Computed values

* tetragonal CaCo₂Ge₂ (space group I4/mmm), dilute Hf dopant: r²SCAN (remark: it replaces Ca) heat of solution at saturation 1.00 eV, change of volume -11.0 Å³ per solute atom
* tetragonal Be(H₂PO₂)₂ (space group P4₁2₁2), self-trapped hole polaron: r²SCAN+rVV10 trapping energy 1.41 eV, level above valence band 4.51 eV, distortion energy 3.10 eV, hopping barrier 1.26 eV